When Lu2Os2O7 (space group Fd-3m) is calculated with DFT (PBEsol), the calculated band gap E_g is 0.00 eV.

We ran DFT (PBEsol) on TaTi3C2V2 (space group Pmm2) and found that its ΔE_f is 0.15 eV per atom.

When CH6BF4N3 (space group R3m) (under 1 GPa) is calculated with r2SCAN meta-GGA, the effective mass of electrons is 2.20 mₑ.

We ran optPBE-vdW on SbTeSe4 (space group C2/c) (remark: doubtful: it includes the strain energy of another functional's geometry) and found that its ΔE_f is -0.06 eV per atom.

When MgCd2Zn4Te7 (space group R3m) is calculated with BEEF-vdW, the calculated band gap E_g is 0.88 eV.

When La2NiLiSn4 (space group Amm2) is calculated with DFT (PBEsol), the volume is 23.5 Å³/atom.

When BaPdO3 (space group P63mc) (in the unit cell of CaPdO3) is calculated with DFT (PBEsol), the effective mass of electrons is 1.03 mₑ.

When TiVN2 (space group C2/m) (+0.75% uniaxial strain along [001]) is calculated with LAK, the density of states within about 0.2 eV of the Fermi energy is 0.310 states/eV per atom.

We ran PET-OMat-S (machine-learned potential) on B3AlSb3As (space group Pmm2) and found that its volume is 19.8 Å³/atom.

We ran DFT (PBEsol) on Ag12Ga3Au (space group Fmm2) (remark: doubtful: the average over energy may be far from the value at the Fermi level itself, and can even change the other way) and found that its density of states within about 0.4 eV of the Fermi energy is 0.289 states/eV per atom.

When CrPt4 (space group I4/m) is calculated with DFT (PBEsol) (remark: not the ground state), the mass density is 19.25 g cm⁻³, the ⟨d_NN⟩ is 2.696 Å, the a-axis length is 6.115 Å, the lattice parameter c is 3.839 Å and the ⟨d⟩ from the Pt site to its 12 NNs is 2.731 Å.

When InScPt2Ga2 (space group P-3m1) (at 5 GPa) is calculated with HSE06 hybrid DFT, the density of states within about 0.2 eV of the Fermi energy is 0.315 states/eV per atom.

When PdIn2 (space group I4/mcm) is calculated with r²SCAN+rVV10, the density of states within about 0.4 eV of the Fermi energy is 0.378 states/eV per atom.

We ran DFT (PBEsol) on Ba2La2O5 (space group P4/mmm) and found that its volume is 20.0 Å³/atom.

We ran DFT-LDA on CH3Br (space group P21/c) (remark: doubtful: it includes the strain energy of another functional's geometry) and found that its ΔE_f is -0.27 eV per atom.

We ran PET-OMat-S (machine-learned potential) on BaSrRu2O6 (space group Imm2) (+1.5% strain along the [001] axis, no transverse cell relaxation) and found that its elastic strain energy is 2.332 meV atom⁻¹ and its uniaxial stress σ (positive in tension) is 3.815 GPa.